DFT results

compound  space group  functional  γ_surf [J m⁻²]
Li₃CdAsSe (0001) surface  R3̄m, rhombohedral  r2SCAN+rVV10  0.42